Compound  Case  Method  Remark  Result
substitutional P at the Ta site 1.3 Å below the Al-terminated Al₃Ta(110) surface  P relaxes off the site  RPBE on rescaled rev-vdW-DF2 geometries  the same calculation in rev-vdW-DF2 missed its lab check on pure metals  substitution energy (P taken from gaseous PH3 minus 3/2 H2, Ta returned to solid Ta) 1.92 eV; segregation energy (from the like site 4.0 Å deep, negative if this site is favored) -0.23 eV
single Ga-for-Rh substitution 4.3 Å under the mixed Al–Rh termination of RhAl(110)  -  BEEF-vdW on rescaled rev-vdW-DF2 geometries  the same calculation in rev-vdW-DF2 missed its lab check on pure metals  substitution energy (Ga taken from gaseous GaH3 minus 3/2 H2, Rh returned to solid Rh) 1.70 eV
single W-for-Si substitution 2.5 Å under the mixed Ni–Si termination of NiSi(111)  axes b < a < c  r2SCAN+rVV10 on rescaled rev-vdW-DF2 geometries  the same calculation in rev-vdW-DF2 missed its lab check on pure metals; a whole plane shifted sideways, so it may depend on the slab's size  substitution energy (W taken from solid W, Si returned to solid Si) 2.60 eV; segregation energy (from the like site 4.9 Å deep, negative if this site is favored) -0.54 eV
single Mg_Al defect in the first atomic layer of NiAl(110) (Al/Ni termination)  -  RPBE on rescaled rev-vdW-DF2 geometries  the same calculation in rev-vdW-DF2 missed its lab check on pure metals  substitution energy (Mg taken from solid Mg, Al returned to solid Al) 0.38 eV; segregation energy (from the like site 4.2 Å deep, negative if this site is favored) -0.50 eV
Ti-doped Ru(10-10) (one substitutional Ti in the topmost layer)  -  BEEF-vdW on rescaled rev-vdW-DF2 geometries  the same calculation in rev-vdW-DF2 missed its lab check on pure metals  substitution energy (Ti taken from solid Ti, Ru returned to solid Ru) -1.57 eV; segregation energy (from the like site 4.6 Å deep, negative if this site is favored) -0.47 eV
As-doped Mo(110) (one substitutional dopant, site 4.4 Å below the surface)  -  r2SCAN+rVV10 on rescaled rev-vdW-DF2 geometries  the same calculation in rev-vdW-DF2 missed its lab check on pure metals  substitution energy (As taken from gaseous AsH3 minus 3/2 H2, Mo returned to solid Mo) -0.24 eV
Al in place of one Ru atom 4.2 Å below the Al/Ru-terminated RuAl(110) surface  -  rev-vdW-DF2  this method missed its lab check on pure metals  substitution energy (Al taken from solid Al, Ru returned to solid Ru) 0.30 eV
hexagonal MoSi₂(10-11) surface (Si-terminated) containing one Ti-on-Mo point defect at a depth of 1.2 Å  -  rev-vdW-DF2  this method missed its lab check on pure metals  substitution energy (Ti taken from solid Ti, Mo returned to solid Mo) -0.26 eV; segregation energy (from the like site 4.6 Å deep, negative if this site is favored) 0.09 eV
F-doped Cu(100) (one substitutional dopant, site 3.6 Å below the surface)  -  rev-vdW-DF2  this method missed its lab check on pure metals  substitution energy (F taken from gaseous HF minus ½ H2, Cu returned to solid Cu) 1.90 eV; segregation energy (from the like site 5.4 Å deep, negative if this site is favored) 0.06 eV
substitutional titanium impurity on a host site 2.2 Å below the stepped (211) face of iridium  -  rev-vdW-DF2  this method missed its lab check on pure metals  substitution energy (Ti taken from solid Ti, Ir returned to solid Ir) -3.02 eV; segregation energy (from the like site 4.6 Å deep, negative if this site is favored) -0.50 eV
In-doped Rh(111) (one substitutional dopant, site 4.3 Å below the surface)  -  RPBE on rescaled rev-vdW-DF2 geometries  the same calculation in rev-vdW-DF2 missed its lab check on pure metals  substitution energy (In taken from gaseous InH3 minus 3/2 H2, Rh returned to solid Rh) -1.75 eV
substitutional As at the Ta site 4.2 Å below the Si-terminated TaSi₂(10-12) surface  -  r2SCAN+rVV10 on rescaled rev-vdW-DF2 geometries  the same calculation in rev-vdW-DF2 missed its lab check on pure metals; metastable, as a structure with a displaced host atom lies lower  substitution energy (As taken from gaseous AsH3 minus 3/2 H2, Ta returned to solid Ta) 4.08 eV
Si-terminated PtSi(011) surface with one Si atom at 3.1 Å depth replaced by O  axes b < a < c, O relaxes off the site  rev-vdW-DF2  this method missed its lab check on pure metals; a whole plane shifted sideways, so it may depend on the slab's size  substitution energy (O taken from gaseous H2O minus H2, Si returned to solid Si) 2.61 eV; segregation energy (from the like site 5.1 Å deep, negative if this site is favored) -0.31 eV
Cu substituting for one Co atom at a depth of 3.8 Å in Co/Si-terminated CoSi₂(110)  -  rev-vdW-DF2  this method missed its lab check on pure metals  substitution energy (Cu taken from solid Cu, Co returned to ferromagnetic solid Co) 1.42 eV
Br-doped W(110) (one substitutional Br in the topmost layer)  Br relaxes off the site  r2SCAN+rVV10 on rescaled rev-vdW-DF2 geometries  the same calculation in rev-vdW-DF2 missed its lab check on pure metals  substitution energy (Br taken from gaseous HBr minus ½ H2, W returned to solid W) -0.90 eV; segregation energy (from the like site 4.4 Å deep, negative if this site is favored) -6.37 eV
substitutional Al at the Ti site 4.7 Å below the Si-terminated C54-TiSi₂(111) surface  axes a < b < c  BEEF-vdW on rescaled rev-vdW-DF2 geometries  the same calculation in rev-vdW-DF2 missed its lab check on pure metals; the clean surface is partly reconstructed  substitution energy (Al taken from solid Al, Ti returned to solid Ti) 2.93 eV
C in place of one Ni atom 4.0 Å below the ferromagnetic Ni(111) surface  C relaxes off the site  RPBE on rescaled rev-vdW-DF2 geometries  the same calculation in rev-vdW-DF2 missed its lab check on pure metals  substitution energy (C taken from gaseous CH4 minus 2 H2, Ni returned to ferromagnetic solid Ni) 3.41 eV
C in place of one Si atom 2.5 Å below the Si-terminated tetragonal WSi2(112) surface  -  RPBE on rescaled rev-vdW-DF2 geometries  the same calculation in rev-vdW-DF2 missed its lab check on pure metals  substitution energy (C taken from gaseous CH4 minus 2 H2, Si returned to solid Si) 3.76 eV; segregation energy (from the like site 4.4 Å deep, negative if this site is favored) -1.09 eV
Hf in place of one Ta atom 4.6 Å below the Ta(110) surface  -  r2SCAN+rVV10 on rescaled rev-vdW-DF2 geometries  the same calculation in rev-vdW-DF2 missed its lab check on pure metals  substitution energy (Hf taken from solid Hf, Ta returned to solid Ta) 0.40 eV
Al in place of one Ir atom 0.3 Å below the Al/Ir-terminated IrAl(110) surface  -  r2SCAN+rVV10 on rescaled rev-vdW-DF2 geometries  the same calculation in rev-vdW-DF2 missed its lab check on pure metals  substitution energy (Al taken from solid Al, Ir returned to solid Ir) 0.29 eV; segregation energy (from the like site 4.4 Å deep, negative if this site is favored) -1.68 eV
Cu substituted at the W position in non-crystalline W₅₀Si₂₀N₃₀  mean over sites  RPBE on r2SCAN geometries  not checked against measurements; a learned potential made the glass; the glass settled further at some sites  substitution energy (against bulk Cu and bulk W) 0.96 eV
S in place of one Al atom 4.1 Å below the Al/Co-terminated CoAl(110) surface  -  RPBE on rescaled rev-vdW-DF2 geometries  the same calculation in rev-vdW-DF2 missed its lab check on pure metals  substitution energy (S taken from gaseous H2S minus H2, Al returned to solid Al) 2.86 eV
C-doped Ti(0001) (one substitutional dopant, site 2.2 Å below the surface)  -  r2SCAN+rVV10 on rescaled rev-vdW-DF2 geometries  the same calculation in rev-vdW-DF2 missed its lab check on pure metals; magnetic, but relaxed without spin; a whole plane shifted sideways, so it may depend on the slab's size; metastable, as a structure with a displaced host atom lies over 1 eV lower  substitution energy (C taken from gaseous CH4 minus 2 H2, Ti returned to solid Ti) 1.96 eV
substitutional Ag at the Ti site 4.0 Å below the Al-terminated Al₃Ti(110) surface  -  RPBE on rescaled rev-vdW-DF2 geometries  the same calculation in rev-vdW-DF2 missed its lab check on pure metals  substitution energy (Ag taken from solid Ag, Ti returned to solid Ti) 1.46 eV